First-principles data

compound	case	functional	shortest bond from adsorbate Zr to surface Cl [angstrom]	shortest bond from adsorbate Cl to surface Ti [angstrom]	largest-magnitude change in Zr-Cl bond length on adsorption (signed) [angstrom]
ZrCl4* on rutile TiO2(110) chlorinated with 2.6 on-top and 2.6 bridging Cl per nm²	coverage 0.87 per nm², intact	r2SCAN+rVV10	2.69	2.51	0.221